non-crystalline In–Ga–Zn oxide with [In]:[Ga]:[Zn] = 4:2:3, O atom (bonded to 2 In, 1 Ga and 1 Zn; 2.50 Å from the defect) at an O vacancy holding one H (charge -1; as H on metal; the missing O was bonded to 3 In and 1 Zn; nearest metals In at 2.2 Å, In at 2.2 Å, Zn at 2.3 Å, In at 2.3 Å and Ga at 3.2 Å) | HSE06 on r2SCAN geometries (remark: such values missed their lab check; a learned potential made the glass; it may ionize in a larger cell; metals trap two of the electrons, and in HSE06 such forms are almost never as stable as charge +1) | ¹⁷O quadrupolar coupling constant C_Q -2.48 MHz
bare (110) face of GaP, reaction Ga(CH3)3(g) → Ga(CH3)2* + CH3* (dissociative adsorption; Ga(CH3)2 goes to the P atom and CH3 to the Ga atom) at two bonded surface atoms (bare Ga and bare P), 1.25 nm² cell | rev-vdW-DF2//r2SCAN+rVV10 (remark: not checked against measurements) | ΔE_ads of the pre-reaction complex (negative when bound) -0.94 eV | energy change on forming the product from the separated reactants -1.33 eV
amorphous SiO2 surface carrying 4.1 × 10¹⁴ OH/cm², band of the antisymmetric C-H stretch of CH3 bonded to Si (6 modes per cell) at the reacting site after the step O-H* + SiMe3Cl → O-SiMe3* + HCl, 1.5 nm² cell | rev-vdW-DF2 (remark: one small patch, and a learned potential made the glass; the product may have lower forms) | average length of the stretching bonds 1.103 Å
monoclinic InGaZnO4 (indium gallium zinc oxide) in P2/m, #10, vacancy-W pair (V_In–W_In), Ga and Zn ordered in rows, charge +1, spin 1/2, on the In site with 6 O at a mean 2.19 Å and the In site with 6 O at a mean 2.19 Å, about C1 symmetry, nucleus: In with 6 O at 2.12 to 2.25 Å, 2.22 Å from the atom with the most spin | PBEsol on HSE06 geometries (remark: the isotropic part lacks core polarization) | Fermi contact hyperfine parameter a of ¹¹⁵In -87.6 MHz | axial hyperfine parameter b for indium-115 (with A∥ = a + 2b) -1.82 MHz
initially clean Al(110) after adsorption of 1.1 I atoms per nm², 0.90 nm² cell | RPBE//r2SCAN+rVV10 (remark: r2SCAN+rVV10 missed its lab check on level shifts) | work function 4.14 eV | change in work function from the unmodified surface 0.11 eV
initially bare (100) surface of TiN after N→O exchange of 2.8 per nm², reaction N(surface) + H2O(g) + 1/2 H2(g) → O(surface) + NH3(g), 0.71 nm² cell | rev-vdW-DF2//r2SCAN+rVV10 (remark: not checked against measurements) | mean energy of reaction for building up this coverage from zero -0.51 eV | interval-averaged reaction energy (coverage from 1.4/nm² to the current coverage) -0.45 eV
the gas-phase dissociative ionization e⁻ + Ta(NtBu)H2 → Ta(NtBu)H⁺ + H + 2 e⁻ | ωB97M-V//ωB97X-D3(BJ) (remark: not checked against measurements) | minimum energy thermochemically required for the reaction at 0 K 9.94 eV
diamond cubic Si | optB88-vdW | relative change in optimized cell volume vs. vdW-DF2-B86R (rev-vdW-DF2) 0.5 %
single Hf_Al defect 5.4 Å beneath the Al-terminated Al3Ti(110) surface | rev-vdW-DF2 (remark: this method missed its lab check on pure metals) | Hf_Al defect formation energy with chemical potentials from solid Hf and solid Al 1.15 eV
Rh(C2H4)2/RhAl(110) with mixed Al/Rh termination | rev-vdW-DF2 | Bader charge on the adsorbate (net) -0.71 e | ΔWF on adsorption, 1.01 nm² per adsorbate -0.68 eV | ω_max of the adsorbate (harmonic) 3123 cm-1
CoAl(110) slab with one As atom substituted at the Al site 4.1 Å below its Al/Co-terminated surface | r2SCAN+rVV10 on rescaled rev-vdW-DF2 geometries (remark: the same calculation in rev-vdW-DF2 missed its lab check on pure metals; the slab may have a lower magnetic state) | substitutional impurity formation energy (μ_As set by gaseous AsH3 minus 3/2 H2, μ_Al by bulk solid Al) 0.92 eV
surface reaction CH3C(ads) + O(ads) → CH2C(ads) + OH(ads) on Mo(110) | r2SCAN+rVV10//rev-vdW-DF2 (remark: not checked against measurements) | surface reaction energy ΔE, each adsorbate in its own cell 0.97 eV
dissociative (e,2e) ionization of gas-phase Nb(OH)3 to OH⁺ and neutral Nb(OH)2 | ωB97M-V//ωB97X-D3(BJ) (remark: not checked against measurements; a ground state's spin is unsure) | minimum energy thermochemically required for the reaction at 0 K 17.59 eV
NH2/H-terminated AlN(10-10) (one NH2 per surface Al, one H per surface N), reaction N-AlMe(OiPr)* + N → N-Al(OiPr)(CH2)* + NH (hydrogen abstraction by a radical; following N-H* + AlMe2(OiPr) → N-AlMe(OiPr)* + CH4; the grafted Al is bonded to one N and one NH2 of the surface), 0.93 nm² cell | rev-vdW-DF2//r2SCAN+rVV10 (remark: not checked against measurements) | net energy change from isolated reactants to isolated products 0.67 eV | reaction energy from isolated reactants to adsorbed products (before desorption) 0.46 eV | desorption energy of the gas-phase product 0.21 eV
gas-phase reaction SiH3(OPh) → SiH3 + OPh | ωB97M-V//PBE0-D3(BJ) (remark: not checked against measurements) | bond dissociation enthalpy (BDE) at 298 K 390.0 kJ mol⁻¹ | ΔG (298 K, 1 bar) 341 kJ mol⁻¹ | ΔG (500 K, 1 bar) 306 kJ mol⁻¹ | ΔG (700 K, 1 bar) 272 kJ mol⁻¹
the reaction CH2* + O* → CH* + OH* on Co(0001) | rev-vdW-DF2 | r(C···H) of the scissile bond in the transition structure 1.43 Å | TS H···O distance (bond formation) 1.31 Å | imaginary frequency of the transition state (magnitude, rigid slab) 1557 cm-1 | transition-state net Bader charge of the adsorbate -1.22 e | zero-point energy correction to the forward activation energy -0.11 eV
bond scission in a free FeI(CO)3 molecule to form FeI(CO)2 and CO | ωB97M-V//ωB97X-D3(BJ) (remark: not checked against measurements; far from the other functionals; a ground state's spin is unsure) | BDE at 0 K 0.59 eV
F-substituted, initially bare wurtzite ZnO(10-10) (3.0 O nm⁻² removed, 2 F added per O removed), 1.34 nm² cell | r2SCAN+rVV10 (remark: from a provisional projection) | mean ICOHP in the starting surface of the zinc–oxygen back bonds that remain intact, surface Zn subsequently bonded to 1 added F -2.12 eV | avg. ICOHP (Zn–O back bonds, intact), after modification, surface Zn bound to 1 added F -2.15 eV
scandium-doped wurtzite GaN (50% of cation sites) with dopants filling consecutive basal planes in turn, stress-free, Ga24Sc24N48 cell | r2SCAN+rVV10 | effective coordination of Sc atoms 4.0 | mean bond distance of Sc to its bonded neighbours 2.058 Å | effective coordination of Ga atoms 4.0 | mean bond distance of Ga to its bonded neighbours 1.990 Å | effective coordination of N atoms 4.0 | mean bond distance of N to its bonded neighbours 2.023 Å
Hf0.5Zr0.5O2 (Pca2₁), clamped to the polar phase's (001) plane at -3% biaxial strain, in its own lowest orientation, one quasi-random Hf16Zr16O64 cell | HSE06 on r2SCAN+rVV10 geometries (remark: not checked against measurements) | highest occupied electronic level measured from that of the polar Pca2_1 film, with energies lined up at the anions -0.12 eV | conduction band minimum relative to that of the polar Pca21 film (aligned at the anions) -0.11 eV
the Σ37 (610)[001] symmetric tilt grain boundary in fcc Cu | RPBE (remark: the same calculation in r2SCAN missed its lab check) | GBE (grain boundary energy) 0.728 J m⁻²
gaseous VI4, name: vanadium tetraiodide | ωB97X-D3(BJ) | center-to-ligand V-I separation 2.451 Å | minimum bond angle θ(I–V–I) 108 ° | widest angle at vanadium between two V–I bonds 110 °
intact Zn–O bond near the amorphous Al2O3/amorphous InGaZn4O7 interface, 0.2 Å into the amorphous Al2O3 from interface 1, total charge 0, reaction: among the atoms of Zn-O + HF, a step that breaks Zn-O, O-H, O-Al, Al-O, Al-O, Al-O, Al-O and F-H and forms Ga-O, O-Al, O-Al, O-Al, Al-O, Al-F, Al-O, Al-O, Al-O, Al-F, Al-O and O-H | hybrid DFT (HSE06) (remark: one path at one site in one model; an end point may not be fully relaxed; may include a change elsewhere in the stack; the products have a lower arrangement; not checked against measurements) | FS energy referenced to the separated reactants, neutral site and gas-phase HF -0.13 eV
amorphous In2O3, O atom (bonded to 3 In at 2.06 to 2.15 Å), defect-free, quenched sample 1 | HSE06 on r2SCAN geometries (remark: such values missed their lab check; a learned potential made the glass) | ¹⁷O quadrupolar coupling constant C_Q 5.52 MHz
cubic W in Pm-3n, #223, Cu interstitial defect (Cu_i) | RPBE on r2SCAN geometries (remark: not checked against measurements) | E_sol(Cu) vs. bulk Cu 5.79 eV
4H-SiC, carbon divacancy (V_C–V_C), 4H polytype, charge -1, spin 1/2, on the quasi-cubic site of C and the quasi-cubic site of C, about C1 symmetry, nucleus: Si with 4 C at 1.88 to 1.89 Å, 3.05 Å from the atom with the most spin | r2SCAN on HSE06 geometries (remark: the isotropic part lacks core polarization) | ²⁹Si Fermi contact term -27.6 MHz | ²⁹Si anisotropic HFCC A_aniso (A∥ = A_iso + 2A_aniso) -2.33 MHz
amorphous HfO2 with 6.7 OH/nm² after adsorption of 6.7 HF/nm², 1.20 nm² cell | r2SCAN+rVV10 (remark: a rebuilt layer, which a real surface needn't reach; one patch of a glass that a learned potential made) | mean net atomic charge (Bader) before modification, surface O that gains 1 added H neighbours -1.34 e | mean net atomic charge (Bader) after modification, surface O with 1 added H neighbours -1.29 e | pre-modification average O–Hf back-bond distance (bonds that remain unbroken) at surface O sites that bind 1 added H 2.162 Å | average backbond length to Hf after the modification for surface O bound to 1 of the added H (intact backbonds only) 2.277 Å
Hf-substituted wurtzite Al0.67Sc0.33N (cation-site fraction 12.5%) with compensating cation vacancies (cation-site fraction 4.17%), stress-free, one quasi-random Al24Sc16Hf6N48 cell | DFT (LDA) (remark: not checked against measurements) | lattice constant a 3.385 Å | lattice parameter c 4.636 Å
Al0.25Ga0.75N(0001) with co-adsorbed H on surrounding sites, reaction NH2* + H* → NH3(g) (recombinative desorption) at two neighbouring top atoms (Ga-NH2 and Ga-H), H on three top atoms in four, 1.04 nm² cell | transition-state theory on HSE06-D3(BJ)//r2SCAN+rVV10 (remark: r2SCAN+rVV10 missed its lab check on barriers; one random arrangement of the alloy; the products lie above the transition state; the surface rearranged as it relaxed) | log10 of the rate coefficient for crossing the barrier, in s⁻¹, at 700 °C 5.4 | log10 of the rate coefficient for crossing the barrier, in s⁻¹, at 900 °C 6.9 | log10 of the rate coefficient for crossing the barrier, in s⁻¹, at 1100 °C 7.9
wet chemical oxidation of the Si-Ge bond in SiGe (cluster model Si(GeH3)2F-GeH3) by HO2⁻ in water, 3 further explicit waters, etchant at 1 mol/L, multistep oxidation | ωB97M-V/C-PCM//B3LYP-D4 (remark: this method missed its lab check; no saddle was found, so a constrained structure stands in for it) | ΔG‡(TS1) vs. separated reactants (Si–O formation, 25 °C) 26.6 kJ mol⁻¹
TiSi2 in Fddd, with a the shortest axis and c the longest | RPBE (remark: not checked against measurements) | Schottky disorder energy per formula unit, well-separated vacancies 6.97 eV | antisite pair formation energy (non-interacting defects) 5.11 eV | EFP(Ti) for a non-interacting vacancy and interstitial 6.11 eV | EFP(Si) for a non-interacting vacancy and interstitial 4.65 eV
a-Al2O3, reaction Al-O + NH3 → Al-NH2 + H-O of one molecule with one Al-O bond, at one 1.77 Å bond picked as typical, with the attacked Al bonded to 4 O, and the leaving O to 3 Al at angles of 115° and 118° to the bond | PBE0-D3(BJ) on r2SCAN+rVV10 geometries (remark: a learned potential made the glass; the attacked bond doesn't fully break; a higher saddle may lie on the way) | calculated band gap Eg at Γ for the transition structure 5.56 eV